Calculated properties

CuAsSe (space group P-3m1) by PET-OMat-S (machine-learned potential) → elastic constant C44 19.42 GPa, Poisson's ratio (Hill average) 0.368, longitudinal speed of sound in a polycrystal 4.039 km/s, transverse speed of sound in a polycrystal 1.845 km/s, elastic Debye temperature 220.7 K
PdCo3Fe2 (space group P4mm) by SevenNet-0 (machine-learned potential) (remark: doubtful: it relaxed to a cell whose proportions differ from the given one's by over 8%) → elastic constant C44 88.01 GPa, Poisson's ratio (Hill average) 0.340, longitudinal speed of sound in a polycrystal 4.178 km/s, transverse speed of sound in a polycrystal 2.059 km/s, elastic Debye temperature 298.7 K
Cd2Si (space group Fm-3m) by vdW-DF-C09 → elastic constant C44 18.63 GPa, Poisson's ratio (Hill average) 0.375, longitudinal speed of sound in a polycrystal 3.751 km/s, transverse speed of sound in a polycrystal 1.679 km/s, elastic Debye temperature 201.8 K
Zn2Ni2LaMg (space group P-3m1) by SevenNet-0 (machine-learned potential) → elastic constant C44 18.51 GPa, Poisson's ratio (Hill average) 0.383, longitudinal speed of sound in a polycrystal 3.936 km/s, transverse speed of sound in a polycrystal 1.715 km/s, elastic Debye temperature 220.6 K
PtAuScMg (space group P4mm) by PET-MAD-S 1.6 (machine-learned potential) → elastic constant C44 49.03 GPa, Poisson's ratio (Hill average) 0.328, longitudinal speed of sound in a polycrystal 3.590 km/s, transverse speed of sound in a polycrystal 1.816 km/s, elastic Debye temperature 232.1 K
GaIn3As3Sb (space group R3m) by GGA-PBEsol → elastic constant C44 23.92 GPa, Poisson's ratio (Hill average) 0.286, Vickers hardness (empirical estimate) 4.105 GPa, longitudinal speed of sound in a polycrystal 4.031 km/s, transverse speed of sound in a polycrystal 2.207 km/s, elastic Debye temperature 240.4 K
ordered GaAs0.5Sb0.5 (space group P3m1) by PET-OMAD-S (machine-learned potential) → elastic constant C44 24.84 GPa, Poisson's ratio (Hill average) 0.260, Vickers hardness (empirical estimate) 4.472 GPa, longitudinal speed of sound in a polycrystal 4.091 km/s, transverse speed of sound in a polycrystal 2.329 km/s, elastic Debye temperature 261.6 K
InIr2W (space group P4/mmm) by PET-MAD-S 1.6 (machine-learned potential) → elastic constant C44 75.65 GPa, Poisson's ratio (Hill average) 0.300, longitudinal speed of sound in a polycrystal 4.425 km/s, transverse speed of sound in a polycrystal 2.364 km/s, elastic Debye temperature 312.2 K
CrV3 (space group P4/mmm) by GGA-PBEsol → elastic constant C44 -0.12 GPa
SnInAu (space group P4/nmm) by PET-OMAD-S (machine-learned potential) → elastic constant C44 18.32 GPa, Poisson's ratio (Hill average) 0.400
WNb3O6 (space group R3) by PET-MAD-S 1.6 (machine-learned potential) (remark: doubtful: the cell is unstable against strain in DFT) → elastic constant C44 144.9 GPa, Poisson's ratio (Hill average) 0.328, longitudinal speed of sound in a polycrystal 6.507 km/s, transverse speed of sound in a polycrystal 3.290 km/s, elastic Debye temperature 488.1 K
MgCaCs2Sb2 (space group P-4m2) by PET-MAD-S 1.6 (machine-learned potential) → elastic constant C44 8.89 GPa, Poisson's ratio (Hill average) 0.239, longitudinal speed of sound in a polycrystal 2.946 km/s, transverse speed of sound in a polycrystal 1.725 km/s, elastic Debye temperature 166.8 K